DFT results

GGA-PBE gives SnSiO4 [Pmn21] ((001) in-plane biaxial strain of -1.2%) a volume per atom of 10.1 A^3/atom.
PET-OMat-S (machine-learned potential) gives Ga3Al2Sb3Bi2 [R3m] ((0001) in-plane biaxial strain of -2%) a volume per atom of 30.5 A^3/atom.
r²SCAN predicts that CdZnPbO4 [Pmma] (remark: without LO-TO splitting) has an ω_max(Γ) of 606 1/cm.
GGA-PBEsol gives Ir2RhAl3 [P4/mmm] a calculated electronic band gap of 0.00 eV.
LDA predicts that Ga3InP3Sb [Pmm2] has an E_f of -0.24 eV atom⁻¹.
LDA gives a 2D sheet of CrGeTe3 (in-plane ε_xx = ε_yy = -2.4%) a calculated electronic band gap of 0.00 eV.
PET-OMAD-S (machine-learned potential) predicts that Mg6HgTe7 [R3m] (remark: without LO-TO splitting) has an ω_max(Γ) of 267 1/cm.
GGA-PBE predicts that LaAlRu [Imma] has a calculated electronic band gap of 0.00 eV.
r²SCAN gives Y2ScAlN4 [R-3m] (+0.5% biaxial strain in the (10-10) plane) a volume per atom of 12.3 A^3/atom.
GGA-PBEsol gives Ga6AlP2As5 [R3m] (uniaxially strained by +1% along [0001]) a conduction-band effective mass of 0.06 m_0.
r²SCAN gives CaCdSi2O6 [C2/c] a calculated E_g (direct) of 4.560 eV.
PET-MAD-S 1.6 (machine-learned potential) gives Hf2Zr2C3N [R3m] a single-crystal elastic constant C44 of 173.4 GPa.